At the r2SCAN on r2SCAN+rVV10 geometries level, a substrate-free HfO2 film 8 cation layers thick, cut parallel to the (110) plane of the cubic Fm-3m crystal (unpassivated) (remark: not checked against measurements) shows an energy of the crystal that it was cut from relative to the bulk monoclinic (P21/c) phase of 233.2 meV per cation.
At the PBEsol on r2SCAN+rVV10 geometries level, an isolated slab with 5 metal-atom layers built from bulk non-polar Pbcn Hf0.5Zr0.5O2 in the (011) orientation (Miller indices referred to a 4.9 × 5.7 × 5.2 Å cell, alternating Hf and Zr planes, clean surface) (remark: not checked against measurements) shows an energy of the crystal that it was cut from relative to the bulk monoclinic (P21/c) phase of 146.2 meV per cation.
According to r2SCAN+rVV10, a substrate-free ZrO2 film 5 cation layers thick, cut parallel to the (110) plane of the cubic Fm-3m crystal (no adsorbates, symmetry imposed) (remark: not checked against measurements) has an energy of the crystal that it was cut from relative to the bulk monoclinic (P21/c) phase of 138.1 meV per cation.